Computed values

r2SCAN+rVV10 gives Mg-substituted m-phase ZrO₂ (P21/c) with a Mg cation fraction of 3.12% and a compensating O-vacancy fraction of 1.56% (coherent with the (111) plane of the polar phase at +2% biaxial strain, in its own most stable orientation, one SQS supercell (Zr₃₁MgO₆₃)) an average transverse effective charge Z*_T of Mg of 2.30 e, an average transverse effective charge Z*_T of Zr of 5.28 e and an average transverse effective charge Z*_T of O of -2.64 e.

rev-vdW-DF2 with HSE06 band edges gives an interstitial fluorine atom (Fᵢ) in cristobalite-like GeSe₂ (space group I4̄2d) (atoms exchanged with reservoirs of the pure elements) (remark: a lower state may be missing; not checked against measurements) a defect formation energy E^f for a mid-gap Fermi level of -1.68 eV and a stable charge state q at midgap E_F of -1 e.